Calculated properties

Calculations on Pd4Se (space group P-421c) with DFT (r2SCAN) yield a worst-axis ρ_0λ of 32.6 ×10⁻¹⁶ Ω m².

Calculations on C38H30N2O2 (space group P-1, triclinic) with r2SCAN+rVV10 yield a m_e* of 14.00 mₑ.

Calculations on RbPaTiO5 (rubidium protactinium titanium oxide) (space group C2/c, monoclinic) with DFT (r2SCAN) yield a 4p-projected electron count per Rb site in the occupied bands of 6.0, a barycentre of the filled part of the Rb 4p band referenced to the valence band edge E_v of -8.33 eV, a 6d-projected electron count per Pa site in the occupied bands of 1.6, a barycentre of the filled part of the Pa 6d band referenced to the valence band edge E_v of -2.76 eV, a 5f-projected electron count per Pa site in the occupied bands of 1.5 and a barycentre of the filled part of the Pa 5f band referenced to the valence band edge E_v of -1.62 eV.

Calculations on La5OSeSn2 (space group P4/mmm, tetragonal) with r2SCAN+rVV10 yield a magnetisation μ_0M of 0.048 T and a degree of spin polarisation at the Fermi energy of -6 %.

With r2SCAN+rVV10, we obtain for C4H17B11 (space group P21/m, monoclinic) a bulk elastic modulus of 10 GPa.

Calculations on MnCoSi2 (manganese cobalt silicide) (space group P21, monoclinic) with DFT (r2SCAN) yield a relative change in magnetic moment per unit volumetric strain, (dM/M)/(dV/V) of 1.14 and a bulk modulus under hydrostatic loading of 204 GPa.

Calculations on BiGeO6Sb (space group P-31c, trigonal) with DFT (r2SCAN) yield an electric field gradient V_zz at Bi of -10.3 ×10²¹ V/m², an EFG asymmetry (Bi) of 0.00, an unsigned quadrupole coupling constant (QCC) of Bi of 105 MHz, a highest pure quadrupole resonance frequency of bismuth of 17.5 MHz, an electric field gradient V_zz at Ge of 1.48 ×10²¹ V/m² and an EFG asymmetry (Ge) of 0.00.

Calculations on Sc3SiC (space group Pm-3m) with DFT (r2SCAN) yield a cell volume per atom of 17.3 Å3/atom.